DFT results

HISS run on Ac2SiBr2, neutral silicon-on-bromine antisite defect in a sheet, 35-atom cell (remark: doubtful) finished: ionisation energy = 3.94 eV